Calculated properties

compound, space group, theory, result
TiNbPd2, P4/mmm, r2SCAN meta-GGA, formation energy per atom -0.38 eV atom⁻¹
Mo₄VNb₅, P4/mmm, r2SCAN meta-GGA, average net Bader charge per Nb atom 0.45 e; average net Bader charge per V atom 0.17 e; average net Bader charge per Mo atom -0.60 e
C₁₃H₈CuN₄O₆, P1̄, r2SCAN+rVV10, O–H nearest-neighbor distance 0.98 Å; C–H nearest-neighbor distance 1.08 Å; C–O nearest-neighbor distance 1.22 Å; C–N nearest-neighbor distance 1.33 Å; Cu–N nearest-neighbor distance 1.96 Å
Fe₂ZnCuBa₂F₁₄, C2/c, r2SCAN+U shifted to the HSE06 gap, n∞ 1.52; optical dielectric constant 2.32; refractive index n (λ = 589 nm) 1.53; optical anisotropy Δn in the long-wavelength limit 0.017; 589 nm birefringence 0.018; Abbe number 81
BiTaTi₄, P1̄, r2SCAN meta-GGA, unsigned quadrupole coupling constant (QCC) of Bi 113 MHz; highest nuclear quadrupole resonance frequency of bismuth 17.6 MHz
Ni₃Co₃Cr₂, Pmmm, r2SCAN meta-GGA, formation energy per atom 0.10 eV atom⁻¹
Bi₄Pd₁₅V, P4/mmm, r2SCAN meta-GGA, dNN(Pd–Pd) 2.74 Å; V–Pd nearest-neighbor distance 2.74 Å; Pd–Bi nearest-neighbor distance 2.87 Å
WCrSr₂O₆, P2₁/c, r2SCAN+U, magnetic polarization J 0.19 T
POCl₂F, P2₁/c, r2SCAN+rVV10, principal EFG component Vzz at the F site 17.5 ×10²¹ V/m²; EFG asymmetry (F) 0.06
Ca₂NAt, P6₃/mmc, HSE06 hybrid DFT, theoretical direct band gap 2.54 eV; theoretical band gap with SOC 1.52 eV; theoretical smallest direct gap including spin–orbit coupling (SOC) 1.52 eV
Zn₄La₃Ca, P4/mmm, r2SCAN meta-GGA, volume per atom 26.0 Å^3/atom
BaGeIrO₆, P312, r2SCAN meta-GGA, electron effective mass 1.90 m_e
η-manganese(II) nitride, I4/mmm, r2SCAN with spin–orbit coupling, MCA constant -1.68 MJ/m³; magneto-crystalline anisotropy energy E_MCA -0.18 meV per magnetic atom
Ti2IrTe6, C2/m, r2SCAN+rVV10, stiffness coefficient c46 3.1 GPa
TiLuO₃, Cc, r2SCAN+U, modulus of rigidity (G) 82.3 GPa; Young's modulus (Y) 212 GPa; Poisson's ratio (μ) 0.29; ρ 7.36 g/cm3; hydrostatic bulk modulus 165 GPa; elastic anisotropy (universal index) 0.17
Rb2LiNbSe4, Fddd, r2SCAN+rVV10, "mh* along a 1.1 m_e; c-axis hole mass mh,c 1.4 m_e; b-axis hole mass mh,b 3.9 m_e"